First-principles data

When a free-standing (111) slab of monoclinic (P21/c) HfO₂ with 5 cation layers (pristine surface, (2×1) cell) is calculated with r²SCAN on r²SCAN+rVV10 geometries (remark: not checked against measurements), the surface energy per unit area (mean of both faces) is 1.49 J/m^2, the total energy relative to the bulk m-phase (P21/c) is 450.9 meV per cation and the absolute value of the vacuum-level discontinuity across the film is 0.00 eV. We ran one-shot HSE06 on r²SCAN+rVV10 orbitals and geometries on a vacuum-separated Hf₀.₅Zr₀.₅O₂ (101) slab containing 5 cation planes and constructed from the tetragonal structure (space group P42/nmc) (3.6 x 3.6 x 5.2 Å reference cell for hkl, interleaved Hf and Zr planes, top and bottom surfaces each with 1 HCl adsorbed per 45 Å² cell) (remark: not checked against measurements) and found that its surface energy per unit area (mean of both faces, relative to the crystal and free HCl at 0 K) is 0.49 J/m^2, its relative energy ΔE taking the bulk m-phase (P21/c) and isolated HCl at 0 K as zero is 264.3 meV per cation, its energy of the parent bulk crystal relative to the bulk monoclinic (P21/c) phase is 125.9 meV per cation and its [E(slab + n HCl) − E(bare slab) − n E(HCl)]/n is -1.936 eV. We ran r²SCAN on r²SCAN+rVV10 geometries on a vacuum-separated ZrO₂ (100) slab containing 8 cation planes and constructed from the tetragonal structure (space group P42/nmc) (each surface loses 1 O per 37 Å² cell and gains 2 F per O lost, hkl referred to a 3.6 × 3.6 × 5.2 Å cell) (remark: not checked against measurements; it may have no barrier to the lower form; only metastable) and found that its surface energy per unit area (mean of both faces, relative to the crystal and free HF and H2O at 0 K) is 0.31 J/m^2, its ΔE vs. bulk m-phase (P21/c) and free HF and H₂O at 0 K is 169.9 meV per cation and its absolute value of the vacuum-level discontinuity across the film is 0.00 eV. We ran LDA on r²SCAN+rVV10 geometries on a self-supporting (110)-cut sheet of tetragonal anatase (I41/amd) TiO₂ made up of 13 layers of cations (bare surfaces) (remark: not checked against measurements) and found that its surface energy per unit area (mean of both faces) is 1.43 J/m^2 and its absolute value of the vacuum-level discontinuity across the film is 0.01 eV.